DFT results

Calculations on Al on C's site in 4H-SiC (P63mc) (4H polytype, hexagonal (h) C site, charge +1, 2 unpaired electrons, no free-carrier scattering, 1e20 defects/cm³, averaged over directions) with HSE06 (partly with r²SCAN force constants) + T-matrix and Boltzmann transport (remark: the same calculation in r2SCAN missed its lab check on dopants that give free carriers; the defect's scattering is probably a little low; leaves out scattering by the defect's spin or reorientation; from a small supercell, whose images affect the defect strongly) yield a thermal conductivity (lattice part, 200 K) of 274 W/m·K, a thermal conductivity (lattice part, 400 K) of 126 W/m·K and a thermal conductivity (lattice part, 600 K) of 87.7 W/m·K.